Simulation summary

Rb$_{4}$SnO$_{4}$ (space group P$\bar{1}$); ensemble Monte Carlo (on r²SCAN's valleys corrected by HSE06); electron v$_{d}$,max (600 K) 1.057 10⁷ cm/s; E-field to attain 90% of max. electron velocity (600 K) 520 kV/cm; μ$_{e}$ along the field (Monte Carlo, 600 K) 18 cm²/(V s); ensemble-averaged electron energy at a field of 100 kV/cm and a lattice temperature of 600 K 0.085 eV; average electron velocity over the first 50 nm at 100 kV/cm and 600 K 0.18 10⁷ cm/s; electron drift velocity at 100 kV/cm and 600 K 0.18 10⁷ cm/s